Calculated properties

Formula & Case & Functional & Remark & non-dissociative adsorption energy (negative if bound) [eV] \\
\hline
clean (0001) surface of ruthenium & tricarbonyl(trimethylenemethane)ruthenium adsorbed on a full inhibitor layer of hexafluoroacetylacetone (enol) (bound by Hhfac → C5HO2F6* + ½ H2; 2.5 per nm²), 1.57 nm² cell & rev-vdW-DF2//r²SCAN+rVV10 & not checked against measurements & -0.36 \\
amorphous Ta2O5 carrying chemisorbed O-Ru(EtCp)* (from Ru(EtCp)(dmpd) + O-H*, Hdmpd eliminated), 4.7 OH per nm² & H2 adsorbed, 1.27 nm² cell & HSE06-D3(BJ)//r²SCAN+rVV10 & not checked against measurements; a bond of the adsorbed molecule is much longer than in the gas; one patch of a glass that a learned potential made; the precursor's own reaction is doubtful; the slab has a lower form & -0.51 \\
bare Cu(111) & Si(NCO)4 adsorbed on a full inhibitor layer of aniline (bound by aniline → C6H6N* + ½ H2; 5.4 per nm²), less one molecule per cell,, 1.48 nm² cell & rev-vdW-DF2//r²SCAN+rVV10 & not checked against measurements & -0.41 \\
a-WO3 surface (4.1 OH nm⁻²) representing the native oxide of tungsten & MoCl5 adsorbed on a full inhibitor layer of ethanol (bound by EtOH + OH* → C2H5O* + H2O; 3.4 per nm²), less one molecule per cell,, 1.46 nm² cell & optB88-vdW//r²SCAN+rVV10 & not checked against measurements; one patch of a glass that a learned potential made & -1.11 \\
bare TiN(100) slab & Mo(CO)6 adsorbed on a full inhibitor layer of acetic acid (bound by AcOH → C2H3O2* + ½ H2; 5.6 per nm²), less one molecule per cell,, 1.78 nm² cell & optB88-vdW//r²SCAN+rVV10 & not checked against measurements & -1.08 \\
clean (110) surface of tungsten & MoCl5 adsorbed on a full inhibitor layer of phenol (bound by phenol → C6H5O* + ½ H2; 2.7 per nm²), 1.48 nm² cell & rev-vdW-DF2//r²SCAN+rVV10 & not checked against measurements & -1.66 \\
clean c-TaN(100), distorted & MoCl5 adsorbed on a full inhibitor layer of (dimethylamino)trimethylsilane (bound by SiMe3(NMe2) → SiC5H14N* + ½ H2; 1.9 per nm²), less one molecule per cell,, 1.54 nm² cell & optB88-vdW//r²SCAN+rVV10 & not checked against measurements; its electronic state is in doubt; the ideal slab's distortion is peculiar to this cell & -7.11 \\
OH-terminated amorphous SiO2 (4.1 OH nm⁻²) & RuO4 adsorbed on a full inhibitor layer of (dimethylamino)dimethyl(octyl)silane (bound by SiMe2(nOct)(NMe2) + H* → SiC10H23* + C2H7N; 2.8 per nm²), 1.45 nm² cell & HSE06-D3(BJ)//r²SCAN+rVV10 & not checked against measurements; one patch of a glass that a learned potential made; the slab has a lower form & -0.63 \\
clean (110) surface of molybdenum & MoO2Cl2 adsorbed on a full inhibitor layer of iodoethane (bound by EtI → C2H5* + I*; 2.6 per nm²), 1.54 nm² cell & r²SCAN+rVV10 & not checked against measurements; the inhibitors move aside, over an unknown barrier & -2.76 \\
OH-terminated amorphous HfO2 (6.7 OH nm⁻²) & HfCl4 adsorbed on a full inhibitor layer of 1,2,4-triazole (bound by triazole + OH* → C2H2N3* + H2O; 4.2 per nm²), less one molecule per cell,, 1.19 nm² cell & ωB97M-V//r²SCAN+rVV10 & not checked against measurements; one patch of a glass that a learned potential made; the adsorbed precursor has a lower state, perhaps behind a barrier & -1.52 \\
bare RuO2(110) slab & HfCl4 adsorbed on a full inhibitor layer of aniline (bound by aniline → C6H6N* + H*; 1.7 per nm²), less one molecule per cell,, 1.18 nm² cell & r²SCAN+rVV10 & not checked against measurements; r2SCAN+rVV10's magnetism here may be an artefact & -3.40 \\
clean (0001) surface of cobalt & bis(2,4-dimethylpentadienyl)ruthenium adsorbed, 1.47 nm² cell & r²SCAN+rVV10 & a lower, reacted state exists & -1.35 \\
hydroxylated rutile SnO2(110) surface, terminal OH density 4.7 nm⁻² and bridging OH density 4.7 nm⁻² & tricarbonyl(trimethylenemethane)ruthenium adsorbed, 1.29 nm² cell & ωB97M-V//r²SCAN+rVV10 & not checked against measurements; sensitive to the slab's thickness & -0.57 \\
Mo native oxide, modeled as a-MoO3 with 4.1 OH/nm² & tricarbonyl(trimethylenemethane)ruthenium adsorbed on a full inhibitor layer of bis(dimethylamino)dimethylsilane (bound by SiMe2(NMe2)2 + H* → SiC4H12N* + C2H7N; 2.0 per nm²), 1.46 nm² cell & rev-vdW-DF2//r²SCAN+rVV10 & not checked against measurements; one patch of a glass that a learned potential made & -0.44 \\
amorphous Si3N4 with 4.3 NH2 and 4.3 NH per nm² & tetrakis(dimethylamido)hafnium adsorbed on a full inhibitor layer of phenol (bound by phenol → C6H5O* + H*; 1.7 per nm²), less one molecule per cell,, 1.16 nm² cell & rev-vdW-DF2//r²SCAN+rVV10 & not checked against measurements; one patch of a glass that a learned potential made; the slab has a lower form & -0.93 \\
bare Pt(111) & tetrakis(dimethylamido)hafnium adsorbed on a full inhibitor layer of pyridine (bound by pyridine → C5H4N* + ½ H2; 4.2 per nm²), 1.67 nm² cell & r²SCAN+rVV10 & not checked against measurements & -0.71 \\
Si(100)-(2×1), with one NH2 and one H on each dimer, and every NH2 on the same side of the row & MoCl5 adsorbed on a full inhibitor layer of butanethiol (bound by BuSH + NH2* → C4H9S* + NH3; 3.4 per nm²), 1.18 nm² cell & HSE06-D3(BJ)//r²SCAN+rVV10 & not checked against measurements; its electronic state is in doubt & -0.63 \\
clean a-Al2O3 surface & (1-ethyl-1,4-cyclohexadiene)(ethylbenzene)ruthenium adsorbed, 1.11 nm² cell & r²SCAN+rVV10 & crowded by its periodic images; includes a rearrangement of the surface; one patch of a glass that a learned potential made & -1.79 \\
bare Rh(111) & bis(ethylcyclopentadienyl)ruthenium adsorbed on a full inhibitor layer of aniline (bound by aniline → C6H6N* + ½ H2; 3.0 per nm²), less one molecule per cell,, 0.99 nm² cell & r²SCAN+rVV10 & not checked against measurements; r2SCAN+rVV10's magnetism here may be an artefact & -1.17 \\
hydroxylated m-ZrO2(-111), bridging OH coverage 4.5 nm⁻² & tetrakis(dimethylamido)hafnium adsorbed on a full inhibitor layer of acetylacetone (enol) (bound by Hacac + OH* → C5H7O2* + H2O; 3.0 per nm²), less one molecule per cell,, 1.33 nm² cell & ωB97M-V//r²SCAN+rVV10 & not checked against measurements; the reference layer relaxed to a lower form & -1.16 \\
wz-CoO(0001) with 5.7 bridging OH nm⁻², as a model of the native oxide on cobalt & bis(ethylcyclopentadienyl)ruthenium adsorbed on a full inhibitor layer of butylphosphonic acid (bound by BuPO3H2 → PC4H10O3* + H*; 2.8 per nm²), 1.40 nm² cell & r²SCAN+rVV10 & not checked against measurements & -0.99 \\